{"formula": "tetragonal ZnSnAs2(100) grown on zinc-blende BeTe(100), coincidence cell 2", "xc": "r2SCAN+rVV10", "work of separation [J/m²]": 1.67, "shortest distance across [Å]": 2.23, "interface dipole [eV]": -0.75}
{"formula": "cubic ZnGa2O4(111) grown on wurtz-stannite Cu2MgSiS4(110)", "xc": "r2SCAN+rVV10", "work of separation [J/m²]": 1.89, "shortest distance across [Å]": 2.00, "interface dipole [eV]": -1.09}
{"formula": "Ca(111)–B-terminated W2B(001) interface", "xc": "r2SCAN+rVV10", "work of separation [J/m²]": 2.37, "work of adhesion (at most twice the metal's surface energy) [J/m²]": 1.12, "contact angle [degrees]": 0, "spacing [Å]": 1.81}
{"formula": "Sb(0001)–BaO-terminated BaZrO3(001) interface", "xc": "r2SCAN+rVV10", "remark": "this method failed a lab check: a work of adhesion's change between two substrates", "work of separation [J/m²]": 0.31, "work of adhesion (at most twice the metal's surface energy) [J/m²]": 0.31}
{"formula": "1T'-MoTe2(001) grown on cubic Sc3InN(111)", "xc": "r2SCAN+rVV10", "work of separation [J/m²]": 1.41, "shortest distance across [Å]": 2.83, "contact potential [eV]": 0.74}
{"formula": "B2 HoMg(111) grown on rhombohedral AlF3(0001)", "xc": "r2SCAN+rVV10", "remark": "this method failed a lab check: work of separation", "work of separation [J/m²]": 1.75}
{"formula": "orthorhombic Pd3Te2(010) grown on hexagonal Co(10-10)", "xc": "r2SCAN+rVV10", "work of separation [J/m²]": 2.78, "shortest distance across [Å]": 2.52, "contact potential [eV]": -0.20}
{"formula": "hexagonal BN(0001) grown on tetragonal AgAuF4(101)", "xc": "r2SCAN+rVV10", "work of separation [J/m²]": 0.20, "shortest distance across [Å]": 2.70, "interface dipole [eV]": -0.80}
{"formula": "cubic LaAlO3(110) grown on cubic Y2O3(110)", "xc": "r2SCAN+rVV10", "work of separation [J/m²]": 1.63, "shortest distance across [Å]": 2.20, "interface dipole [eV]": 1.20}
{"formula": "Pmn21 Ag3PSe4(010) on Pmn21 Cu2HgSiSe4(010)", "xc": "r2SCAN+rVV10", "work of separation [J/m²]": 0.60, "shortest distance across [Å]": 2.42, "interface dipole [eV]": 0.15}
{"formula": "orthorhombic Mo2C(010) grown on tetragonal Zr2Ni(110)", "xc": "r2SCAN+rVV10", "work of separation [J/m²]": 5.23, "shortest distance across [Å]": 2.23, "contact potential [eV]": 1.00}
{"formula": "Zn(0001)–CoSi(110) interface", "xc": "r2SCAN+rVV10", "work of separation [J/m²]": 1.63, "work of adhesion (at most twice the metal's surface energy) [J/m²]": 1.15, "contact angle [degrees]": 0, "spacing [Å]": 1.64}